{"compound": "reaction HI* → H* + I* on Mo(110) precovered with 2.3 (Cp) per nm²", "system": "simulation cell of 1.75 nm² in the surface plane", "method": "optB88-vdW//rev-vdW-DF2", "remark": "the same calculation in rev-vdW-DF2 missed its lab check on clean surfaces' barriers; any barrier to entering the layer is left out; the saddle is mainly another motion than the bond's breaking", "transition-state energy referenced to the vapor-phase reactant [eV]": -0.87}
{"compound": "reaction HI* → H* + I* on Ru(0001) precovered with 0.6 cymene per nm²", "system": "1.59 nm² cell, cymene: p-cymene", "method": "RPBE//rev-vdW-DF2", "remark": "the path may rise further; any barrier to entering the layer is left out; only an estimate, as no saddle converged", "transition-state energy referenced to the vapor-phase reactant [eV]": 0.03}